At the r²SCAN level, AsF6Li in R-3 shows a size of the As NMR quadrupolar coupling CQ of 1.85 MHz, an As NQR frequency ν_NQR (highest line) of 0.925 MHz, a principal EFG component Vzz at the F site of 20.3 ×10²¹ V/m² and a (Vxx − Vyy)/Vzz at the F site of 0.05.
According to r²SCAN, MgNiRh2 in P4/mmm has a size of the Ni NMR quadrupolar coupling CQ of 5.95 MHz, a Ni NQR frequency ν_NQR (highest line) of 2.98 MHz, a principal EFG component Vzz at the Rh site of -1.24 ×10²¹ V/m² and a (Vxx − Vyy)/Vzz at the Rh site of 0.93.
According to r2SCAN+U, MnIn2GeO6 in R3 has a size of the Ge NMR quadrupolar coupling CQ of 4.02 MHz and a Ge NQR frequency ν_NQR (highest line) of 0.669 MHz.
At the r²SCAN level, Ca2Co(CN)2 in Ibam shows a size of the Co NMR quadrupolar coupling CQ of 66.3 MHz, a Co NQR frequency ν_NQR (highest line) of 14.2 MHz, a principal EFG component Vzz at the C site of -3.56 ×10²¹ V/m², a (Vxx − Vyy)/Vzz at the C site of 0.74, a principal EFG component Vzz at the N site of 2.27 ×10²¹ V/m² and a (Vxx − Vyy)/Vzz at the N site of 0.30.
At the r²SCAN level, Ag2AlHf2InPd2 in P-4m2 shows a size of the Al NMR quadrupolar coupling CQ of 1.52 MHz and an Al NQR frequency ν_NQR (highest line) of 0.457 MHz.
At the r²SCAN level, LaMg11In in C2/m shows a size of the In NMR quadrupolar coupling CQ of 71.5 MHz and an In NQR frequency ν_NQR (highest line) of 11.2 MHz.
At the r2SCAN+rVV10 level, CsMo3Se3 in P63/m shows a size of the Mo NMR quadrupolar coupling CQ of 3.53 MHz, a Mo NQR frequency ν_NQR (highest line) of 0.983 MHz, a principal EFG component Vzz at the Se site of -9.07 ×10²¹ V/m² and a (Vxx − Vyy)/Vzz at the Se site of 0.59.
At the r2SCAN+rVV10 level, GeKS4Tb in P21 shows a size of the Ge NMR quadrupolar coupling CQ of 13.8 MHz and a Ge NQR frequency ν_NQR (highest line) of 2.18 MHz.
According to r2SCAN+rVV10, CaLaSb4Y2 in P2/m has a size of the La NMR quadrupolar coupling CQ of 3.25 MHz and a La NQR frequency ν_NQR (highest line) of 0.696 MHz.
According to r²SCAN, B4Co4U in P42/nmc has a size of the B NMR quadrupolar coupling CQ of 0.740 MHz and a B NQR frequency ν_NQR (highest line) of 0.372 MHz.
At the r²SCAN level, HfNb2Zn in P4/mmm shows a size of the Nb NMR quadrupolar coupling CQ of 10.8 MHz, a Nb NQR frequency ν_NQR (highest line) of 1.78 MHz, a principal EFG component Vzz at the Zn site of -0.80 ×10²¹ V/m², a (Vxx − Vyy)/Vzz at the Zn site of 0.00, a size of the Zn NMR quadrupolar coupling CQ of 2.35 MHz and a Zn NQR frequency ν_NQR (highest line) of 0.706 MHz.
According to r²SCAN, Au2Cu2In in C2/m has a size of the In NMR quadrupolar coupling CQ of 90.1 MHz and an In NQR frequency ν_NQR (highest line) of 14.9 MHz.
According to r²SCAN, orthorhombic CKNS has a size of the S NMR quadrupolar coupling CQ of 36.5 MHz and a S NQR frequency ν_NQR (highest line) of 18.3 MHz.
According to r²SCAN, NbPtZr2 in P4/mmm has a size of the Nb NMR quadrupolar coupling CQ of 45.9 MHz and a Nb NQR frequency ν_NQR (highest line) of 7.66 MHz.
According to r²SCAN, Y2RuPdAl4 in Amm2 has a size of the Pd NMR quadrupolar coupling CQ of 70.6 MHz and a Pd NQR frequency ν_NQR (highest line) of 19.6 MHz.
At the r²SCAN level, MgScZn6 in Amm2 shows a size of the Mg NMR quadrupolar coupling CQ of 3.57 MHz and a Mg NQR frequency ν_NQR (highest line) of 1.02 MHz.